amorphous indium gallium tin oxide (In:Ga:Sn = 4:1:1 in atomic ratio) with interstitial hydrogen, average over samples | DD-PBE0 (remark: a learned potential made the glass; not checked against measurements; some of its traps are shallow in r2SCAN, and may ionise in a larger cell) | E_c − E(+1/-1), lowest-energy site for each charge state -0.52 eV
Cl on N's site beside Cl on N's site in free-standing monolayer h-BN | r²SCAN+rVV10 with spin–orbit coupling (remark: the same atoms are lower as another defect; the conduction band edge is a weakly bound state; an unsure charge correction; such values missed their lab check) | (2+/+) level's depth below the conduction band minimum 6.12 eV | (-/2-) level's depth below the conduction band minimum -0.63 eV
N-for-O substitution in amorphous Ga-Zn oxide with 1 Ga to every 2 Zn, O site, d(Ga–O) = 1.86, 1.88 Å and d(Zn–O) = 1.96 Å in the defect-free cell | r2SCAN (remark: a learned potential made the glass; not checked against measurements, and a related check on crystals missed; the RPA puts such levels lower in energy; one site in one model) | (+/-) level's depth below the conduction band minimum 1.15 eV
amorphous indium gallium zinc oxide (In:Ga:Zn = 1:1:2 in atomic ratio) with interstitial oxygen, where the defect of charge 0 is a peroxide species, each O coordinated to Ga and Zn, the first at 1.93 and 2.04 Å, the second at 1.89 and 1.97 Å, respectively | HSE06 (relaxed in HSE06) (remark: a learned potential made the glass; not checked against measurements, and a related check on crystals missed; one site in one model; includes a lasting rearrangement of the glass) | (0/-) level's depth below the conduction band minimum 1.19 eV | (0/2-) level relative to the valence band maximum 1.07 eV | (0/-) level relative to the valence band maximum 1.27 eV
N-for-O substitution in amorphous Ga-Zn oxide with 1 Ga to every 1 Zn, averaged across sites | HSE06 (relaxed in HSE06) (remark: a learned potential made the glass; not checked against measurements, and a related check on crystals missed) | (+/0) level's depth below the conduction band minimum 1.60 eV | (0/-) level's depth below the conduction band minimum 1.25 eV | (+/-) level relative to the valence band maximum 1.54 eV | (+/0) level relative to the valence band maximum 1.37 eV | (0/-) level relative to the valence band maximum 1.72 eV
amorphous indium gallium zinc oxide (In:Ga:Zn = 1:1:4 in atomic ratio) with interstitial oxygen, site whose q = 0 optimized structure is a peroxide, cation distances 2.00 Å (Zn) and 2.20 Å (In) for one O, 1.97 and 1.99 Å (both Zn) for the other | HSE06 (remark: a learned potential made the glass; not checked against measurements, and a related check on crystals missed; the RPA puts such levels lower in energy; one site in one model; includes a lasting rearrangement of the glass) | (0/2-) level's depth below the conduction band minimum 0.96 eV
molybdenite (MoS₂) (P6₃/mmc), substitutional zirconium impurity at the molybdenum site (Zr_Mo) | DD-RSH-CAM (remark: less sure for a partly filled d or f shell) | (-/2-) level's depth below the conduction band minimum 0.65 eV
interstitial O in amorphous Ga-Zn oxide (Ga:Zn = 2:1), at a site where it rests at charge 0 as a peroxide ion, with O bonded to Ga at 1.90 Å, and O bonded to Zn at 2.05 Å, Zn at 2.08 Å, Ga at 2.19 Å | HSE06 (remark: a learned potential made the glass; not checked against measurements, and a related check on crystals missed; the RPA puts such levels lower in energy; one site in one model; includes a lasting rearrangement of the glass) | (0/2-) level's depth below the conduction band minimum 1.28 eV
interstitial O in amorphous In-Zn oxide (In:Zn = 1:3), at a site where it rests at charge 0 as a peroxide ion, with O bonded to Zn at 1.98 Å, Zn at 2.04 Å, Zn at 2.42 Å, and O bonded to Zn at 1.98 Å, Zn at 2.04 Å | HSE06 (remark: a learned potential made the glass; not checked against measurements, and a related check on crystals missed; the RPA puts such levels lower in energy; one site in one model; includes a lasting rearrangement of the glass) | (0/2-) level's depth below the conduction band minimum 0.53 eV
Cl-for-O substitution in amorphous In-Ga oxide with 1 In to every 2 Ga, at an O site with original Ga–O bond lengths of 1.88, 1.94, 2.03 and 2.07 Å | r2SCAN (remark: a learned potential made the glass; not checked against measurements; one site in one model; one of its charges may have a lower form; includes a lasting rearrangement of the glass) | (+/-) level's depth below the conduction band minimum -0.87 eV
monoclinic As₂Se₃, substitutional boron impurity at the arsenic site (B_As), 4e Wyckoff site, 3 Se neighbours, mean distance 2.42 Å | DD-RSH-CAM (remark: a charge may not be stable; a lower state may be missing) | (0/2-) level's depth below the conduction band minimum 0.05 eV
F occupying the oxygen site in a-InGaZnO₄ cooled from the melt at 3 K/ps, originally fourfold-coordinated O site, 2.02 Å to Zn, 2.07 Å to In, 2.10 Å to Zn, 2.12 Å to In | HISS (remark: a learned potential made the glass; not checked against measurements; one site in one model; one of its charges may have a lower form; the ion has left its site, so it's more like an interstitial near a neutral vacancy; includes a lasting rearrangement of the glass) | (+/-) level's depth below the conduction band minimum -0.52 eV